[r2SCAN+rVV10] FePdSe₄ [C2/m], ↑↑↓ spin order: max. atomic spin moment m_s = 2.539 μ_B
[r2SCAN-L] Mg₄VO₅ [I4/m], ↑↑↓ spin order: max. atomic spin moment m_s = 2.570 μ_B, E − E(FM start) = -40.47 meV per V atom